[binary-encounter-Bethe (BEB) theory on Hartree-Fock orbitals with an ωB97M-V threshold] gaseous Hf(NMe2)3(OEt), name: tris(dimethylamido)(ethoxo)hafnium (remark: not checked against measurements; Hartree-Fock's electronic state may differ from DFT's): electron-impact ionization rate constant (Maxwellian EEDF, Te = 2 eV) = 1e-15 m³/s, electron-impact ionization rate constant (Maxwellian EEDF, Te = 3 eV) = 7.1e-15 m³/s, electron-impact ionization rate constant (Maxwellian EEDF, Te = 5 eV) = 4.3e-14 m³/s, electron-impact ionization rate constant (Maxwellian EEDF, Te = 10 eV) = 2.3e-13 m³/s
[HSE] hexagonal lanthanum(III) oxide (space group P-3m1), F incorporated on the O sublattice (F_O), site 1a, local environment La: 6, O: 6, mean bond length at the site 2.94 Å (remark: a further charge may be stable; this method missed its lab check): lowest stable charge state = 0.00 e